First-principles data

Task: estimate the DFT-PBEsol result for neutral oxygen in an interstitial position (O$_\text{i}$) in Cu$_{4}$BiP$_{10}$ [R3m] (30-atom cell, chemical potentials of the pure elements).
Answer: ΔE$_{f}$ -1.8 eV

Q: What does DFT-PBEsol give for the (100) surface of SrMgHfPt2 [I-4m2] (8.7 Å film)?
A: The work function φ is 3.4 eV.